We ran r2SCAN+rVV10 on substitutional F at one Se site next to a vacant Se site in the same Se plane of freestanding single-layer 2H-WSe$_{2}$ (remark: the same atoms are lower as another defect; not checked against measurements) and found that its neutral defect formation energy referenced to F$_{2}$ gas and solid Se is 2.16 eV.
We ran HSE06 on r2SCAN geometries on an In atom (neighbours O at 2.12, 2.13, 2.18, 2.19 and 2.29 Å; nearest metal Ga at 3.06 Å; 5.94 Å from the defect) at an O vacancy holding one H (charge 0; as H on metal; the missing O was bonded to 3 In; nearest metals In at 1.9 Å, In at 2.1 Å, Ga at 3.2 Å, In at 3.3 Å and In at 3.5 Å) in a-In-Ga-O (cation ratio In:Ga = 1:1) (remark: not checked against measurements; a learned potential made the glass; it may ionize in a larger cell; this method's Ga and In couplings were 30 to 70% too small in two measured radicals; the isotropic part lacks core polarization; this form is never the stable one in HSE06) and found that its a$_{iso}$(¹¹⁵In) is 95.0 MHz, its ¹¹⁵In hyperfine coupling tensor principal component (smallest in magnitude) is 95.0 MHz, its ¹¹⁵In hyperfine coupling tensor principal component (intermediate in magnitude) is 95.0 MHz and its ¹¹⁵In hyperfine coupling tensor principal component (largest in magnitude) is 96.0 MHz.
When gaseous Ta(O)Me3⁻ (doublet, anion of: trimethyloxotantalum) is calculated with ωB97X-D3(BJ), the largest C–Ta–O bond angle is 115 deg.
We ran r2SCAN+rVV10 on the removal of one surface atom as GaF3(g) on reconstruction of the clean β-phase Ga$_{2}$O$_{3}$ (010) face, with 5.1 O removed per nm² and 2 F put in place of each (1.37 nm² cell) (remark: not checked against measurements; a rebuilt layer, which a real surface needn't reach; an upper bound) and found that its energy of removal at the most favourable site found, using surface ligands where any are needed is 5.07 eV.
When the reaction HfCp2Me2 → C12H15Hf* + H* (by C-H scission; HfCp2Me2 = bis(cyclopentadienyl)dimethylhafnium) on bare C54 TiSi$_{2}$(001) surface (1.57 nm² cell, gas at 10 Pa) is calculated with transition-state theory on rev-vdW-DF2//r2SCAN+rVV10 (remark: this method missed its lab check on sticking probabilities; a lower, reacted state exists; the slab has a lower form), the Arrhenius activation energy of the surface reaction starting from the adsorbed state at 250 °C is 0.37 eV, the log10 of the rate constant from the adsorbed state in s⁻¹ at 250 °C is 8.4 and the log10 γ (γ = reaction probability per collision) at 250 °C is 0.0.
When an In atom (with a share of the trapped electrons; neighbours O at 2.18, 2.19, 2.22, 2.25 and 2.48 Å; nearest metal In at 2.94 Å; 2.75 Å from the defect) at interstitial H (charge -1; as a hydroxyl; nearest metals Zn at 2.3 Å, Ga at 2.4 Å, Zn at 2.6 Å, Ga at 2.7 Å and Zn at 2.7 Å) in amorphous InGaZnO4 is calculated with LAK on r2SCAN geometries (remark: such values missed their lab check, which had only other elements; a learned potential made the glass; the structure isn't a minimum in HSE06; it may ionize in a larger cell; metals trap two of the electrons, and in HSE06 such forms are almost never as stable as charge +1; includes a lasting rearrangement of the glass), the nuclear quadrupole interaction constant C_Q(¹¹⁵In) is 179 MHz and the asymmetry η$_{Q}$ of the quadrupole coupling tensor is 0.68.
When the 4-formula-unit SrTiO$_{3}$ perovskite supercell with 3 Ba substituted for Sr (lowest arrangement found, (110) film clamped to the lattice of SrRuO3, space group Pmm2) is calculated with r2SCAN+rVV10 (remark: not checked against measurements; for one orientation of the dopants), the average Ba bond length is 2.796 angstrom, the shortest nearest-neighbour bond length at Ba sites is 2.745 angstrom, the effective coordination number of Ba is 11.9, the largest deviation of Ba from its ideal lattice site is 0.08 angstrom, the average Sr bond length is 2.757 angstrom and the shortest nearest-neighbour bond length at Sr sites is 2.698 angstrom.
We ran B3LYP-D4/C-PCM on the intermediate in the aqueous cleavage of the Si-H bond of Si(OSiH3)2(SiH3)-H (a cluster model of silicon's native oxide) by F⁻ (3 further explicit waters, etchant at 1 mol/L, associative path; at this point: adduct) and found that its Si(central)–H(leaving) bond length is 1.484 angstrom, its Si-F bond length (entering group) is 1.822 angstrom and its angle θ between the newly formed bond and the bond to the leaving group (LG) is 87 deg.
We ran ωB97M-V//ωB97X-D3(BJ) on the gas-phase ion-pair formation e⁻ + ScCp3 → ScCp2⁺ + Cp⁻ + e⁻ (remark: not checked against measurements) and found that its E$_{th}$ (thermochemical, 0 K) is 6.40 eV.
When the gas-phase dissociative electron attachment e⁻ + SeO(OH) → SeO⁻ + OH is calculated with ωB97M-V//ωB97X-D3(BJ) (remark: not checked against measurements), the E$_{th}$ (thermochemical, 0 K) is 1.14 eV.
When a Sb atom (bonded to 3 O) of gaseous triethoxoantimony (Sb(OEt)3) (isolated molecule) is calculated with r2SCAN ΔSCF on r2SCAN+rVV10 geometries (remark: its lab check passed, but lacked some of these elements; its calibration, in a metal, may not carry over), the binding energy E$_{b}$ of the antimony 3d5/2 level with respect to the vacuum level on a scale anchored to one measured peak is 535.89 eV.
We ran transition-state theory on rev-vdW-DF2//r2SCAN+rVV10 on the reaction Ru(EtCp)2 → C14H17Ru* + H* (by C-H scission; Ru(EtCp)2 = bis(ethylcyclopentadienyl)ruthenium) at a full inhibitor layer of iodoethane (bound by EtI → C2H4* + I* + ½ H2; 2.5 per nm²), less one molecule per cell, on clean ruthenium (0001) surface (1.57 nm² cell, gas at 10 Pa) (remark: not checked against measurements; assumes that the H is carried off; with estimated vibrations) and found that its log10 of the site-normalised net rate (s⁻¹) at 150 °C, parallel reactions not considered is 4.2, its log10 of the site-normalised net rate (s⁻¹) at 250 °C, parallel reactions not considered is 4.1 and its log10 of the site-normalised net rate (s⁻¹) at 350 °C, parallel reactions not considered is 4.1.
When Ge-H scission by HF (aq., GeH$_{2}$(SiH$_{3}$)-H cluster for SiGe) (3 further explicit waters, etchant at 1 mol/L, direct path with no adduct) is calculated with LC-ωPBE-D3(BJ)/SMD//B3LYP-D4 (remark: this method missed its lab check), the Gibbs free energy of the reactant complex relative to the separated reactants at 25 °C is 28.6 kJ mol⁻¹, the activation free energy ΔG‡ for Ge–H scission with Ge–F bond formation and 4 H transfers at 25 °C (referenced to infinitely separated reactants) is 149.0 kJ mol⁻¹ and the Gibbs free energy change from the separated reactants to the product complex at 25 °C is 20.7 kJ mol⁻¹.
We ran a collision-limit estimate on r2SCAN-D4//PBE0-D3(BJ) on the gas-phase reaction SiMe3(OiPr) → SiMe2(OiPr) + Me (remark: not checked against measurements) and found that its upper limit of log10 k∞ (k∞ in s⁻¹) at 200 °C is -20.8, its upper limit of log10 k∞ (k∞ in s⁻¹) at 300 °C is -13.9 and its upper limit of log10 k∞ (k∞ in s⁻¹) at 400 °C is -9.0.
When the reaction Ni* + Cl* + HCOOH(g) → Ni(HCOO)* + HCl(g) at a top Ni atom (originally bonded to 5 Cl) on NiCl2(10-14) (1.44 nm² cell) is calculated with RPBE//r2SCAN+rVV10 (remark: not checked against measurements), the reaction energy ΔE for taking up the ligand is 0.64 eV.
When the reaction O-H* + SiMe3Cl + pyridine → O-SiMe3* + pyridine·HCl (first ligand exchange) on α-cristobalite SiO$_{2}$(101) with 4.9 single Si-OH groups per nm² (1.63 nm² cell) is calculated with RPBE//r2SCAN+rVV10 (remark: r2SCAN+rVV10 missed its lab check on barriers), the surface reaction barrier from the adsorbed reactant, E$_{act}$ is 1.62 eV, the TS energy vs. separated reactants is 1.48 eV, the reverse barrier from the adsorbed products is 1.13 eV and the overall reaction barrier, maximum energy rise from any state to a subsequent state, including product desorption is 1.62 eV.